DFT results

Compound; Symmetry; Method; Result
NaSbTeSe; P2/m; MACE-MPA-0+D3(BJ) (machine-learned potential); "modulus of rigidity (Hill average) 19.29 GPa; Young's modulus E in the Hill approximation 49.13 GPa; maximum phonon frequency at Γ (simulation cell) 206.7 1/cm; mixing energy relative to NaSbTe2 and NaSbSe2 in the R-3m structure 22.08 meV per atom; Hill-averaged Poisson ratio 0.274; polycrystalline longitudinal sound velocity 3.433 km/s"
ScInN2; P4/mmm; PET-OMAD-S (machine-learned potential); "modulus of rigidity (Hill average) 116.4 GPa; Young's modulus E in the Hill approximation 287.8 GPa; mixing energy relative to InN and ScN in the Fm-3m structure 81.27 meV per atom; Hill-averaged Poisson ratio 0.236; polycrystalline longitudinal sound velocity 7.177 km/s; shear sound speed (polycrystalline) 4.218 km/s"
ScInTa2O8; P2; MACE-MPA-0+D3(BJ) (machine-learned potential); "modulus of rigidity (Hill average) 67.82 GPa; Young's modulus E in the Hill approximation 179.7 GPa; maximum phonon frequency at Γ (simulation cell) 806.3 1/cm; mixing energy relative to InTaO4 and ScTaO4 in the P2/c structure 6.052 meV per atom; Hill-averaged Poisson ratio 0.325; polycrystalline longitudinal sound velocity 5.914 km/s"
HfZr3C3N; Amm2; PET-MAD-S 1.6 (machine-learned potential); "modulus of rigidity (Hill average) 162.9 GPa; Young's modulus E in the Hill approximation 390.6 GPa; maximum phonon frequency at Γ (simulation cell) 652.8 1/cm; mixing energy relative to HfZr3N4 and HfZr3C4 in the Cmmm structure -53.81 meV per atom"